When C5H3Cl2HgI2As [C2/c, #15] is calculated with MACE-MPA-0+D3(BJ) (machine-learned potential) (remark: without LO-TO splitting), the maximum zone-center phonon frequency (no LO-TO splitting) is 3087 1/cm. When Ba3SrZn3Cl14 [P31m] is calculated with SevenNet-l3i5 (machine-learned potential) (remark: without LO-TO splitting), the maximum zone-center phonon frequency (no LO-TO splitting) is 271 1/cm.